Formula; Space group; Method; Result
Ba3Ag4In4; C2/m; DFT (r2SCAN); "width of hyperbolic range 0.00 eV; mean interband ε2 from 800 to 2500 nm 34"
Cs3Rb(TeO3)2; P-3m1, trigonal; r²SCAN+rVV10; "nearest neighbours (Te–O) 1.86 Å; nearest neighbours (Rb–O) 2.79 Å; nearest neighbours (Cs–O) 3.07 Å"
KCeGeS4; P21; r²SCAN+rVV10; net moment 0.14 μB/atom
CsKCuAs; P2_1/m, monoclinic; r²SCAN + spin-orbit coupling; r2SCAN gap with the coupling 0.96 eV